{"formula": "(100) tetragonal MnAu₂Ag surface", "sg": "I-4m2, tetragonal", "case": "thickness t = 4.0 Å", "xc": "TASK", "total magnetic moment per atom [μB/atom]": 1.2}